WMo2Si6 (Immm), (001) surface, 4.8 Å film by GGA-PBEsol → DOS near EF (about ±0.2 eV) 0.813 states/eV per atom
2H-metallic silver (0001) surface, film 9.6 angstroms in thickness by LDA+SOC → DOS near EF (about ±0.2 eV) 0.313 states/eV per atom